DFT results

Within r²SCAN, tetragonal hafnium copper germanide (HfCuGe<sub>2</sub>) (space group P4/nmm) is found to have a mean atomic volume of 16 Å3/atom. rhombohedral CaNi<sub>3</sub> intermetallic (space group R-3m) was studied in r²SCAN, where its ⟨ε<sub>2</sub>^inter⟩ (λ = 800–2500 nm) equals 42.7, its average 700–1350 nm optical absorption per particle volume for a small spherical nanoparticle in water equals 4.9 μm² per μm³ and its average 400–700 nm optical absorption per particle volume for a small spherical nanoparticle in water equals 19.7 μm² per μm³. Within r2SCAN+rVV10, rhombohedral tin telluride (Sn<sub>3</sub>Te<sub>4</sub>) (space group R-3m) is found to have a density of 6.47 g/cm3, an energy relative to competing phases of -1 meV atom⁻¹, an atomisation energy per atom of 3.17 eV/atom and a N(E<sub>F</sub>) of 0.48 per eV per atom. orthorhombic potassium platinum sulfide (K<sub>2</sub>PtS<sub>2</sub>) (space group Immm) was studied in r2SCAN+rVV10, where its B<sub>0</sub> equals 43 GPa. Within fully quasi-harmonic phonons in HSE06 (with r2SCAN's k-mesh correction), tetragonal calcium palladium aluminum silicide (CaPdAlSi<sub>2</sub>) (space group I-4m2) is found to have an α<sub>V</sub>/3 (300 K, full QHA, HSE06) of 15.5 ppm/°C. Sc6Ga2N (space group Fm-3m) was studied in r²SCAN, where its density equals 4.16 g/cm3, its energy relative to competing phases equals 67 meV atom⁻¹, its atomisation energy per atom equals 4.68 eV/atom and its N(E<sub>F</sub>) equals 0.88 per eV per atom. The (010) facet of monoclinic Rb<sub>2</sub>GeS<sub>3</sub> (space group C2/m) was studied in r²SCAN, where its surface energy γ equals 0.2 J m⁻². The (111) surface of LiSrAs (space group Pnma) was studied in r2SCAN+rVV10, where its surface energy γ equals 0.9 J m⁻². Within r²SCAN, the (10-12) surface of PrAl2Si2 (space group P-3m1) is found to have an electron work function of 4.2 eV. Fe5Ga3Ge2 (space group Cmcm) was studied in r2SCAN, at 300 K with vibrations, where its equilibrium volume at 300 K (r2SCAN + phonons) equals 13.97 Å3/atom. Sm3CuGeS7 (space group P63) was studied in r2SCANh (remark: 4f moments left out), where its magnetic moment equals 0.0 μB/atom. Within r2SCAN, for the best-conducting or the mean polarisation, Ta2W (space group I4/mmm) (remark: above a zero of ε1 at 1.71 eV that is too damped to count) is found to have a lowest plasmon excitation energy (polarization-averaged or polarized along the best-conducting direction) of 23.47 eV.